## zinc-blende BiGa, ε_[001] = +1.6%, uniaxial
r²SCAN results
atomic volume: 32.2 Å3/atom